Within rev-vdW-DF2, LaH<sub>2</sub>Cl in R-3m is found to have a lowest zone-center optical phonon frequency (negative if imaginary) of 48.41 cm-1.

LiNi<sub>2</sub>Al in P4/mmm (cell parameters taken from MgNi<sub>2</sub>Al) was studied in DFT (LDA), where its electronic DOS in a window of about ±0.2 eV centered on the Fermi energy equals 0.459 states/eV per atom and its avg. Fermi velocity v<sub>F</sub> equals 4.939 10⁵ m/s.

Within DFT (r2SCAN), FeI<sub>3</sub> in R-3 is found to have a calculated bandgap of 0.49 eV.

Within DFT (PBEsol), Sr<sub>3</sub>SnSe in Pm-3m is found to have a B<sub>0</sub> of 31 GPa.